Simulation summary

| Formula | Space group | Functional | Result |
|---|---|---|---|
| Cs6Dy21S34Cl | C2/m, no. 12 | r2SCAN+rVV10 shifted to the HSE06 gap | static refractive index n(0) 2.27; electronic dielectric constant 5.13; n at 589 nm 2.39; double refraction at long wavelengths 0.009; optical birefringence at 589 nm 0.012; Abbe number 12 |
| Rb3Na2Cl3F2 | I4/mmm, no. 139 | r2SCAN+SOC | valence-band spin splitting Δv 0.00 meV; VB spin-splitting coefficient α 0.00 eV Å; spin splitting of the conduction band 0.00 meV; conduction band spin splitting parameter αc 0.00 eV Å |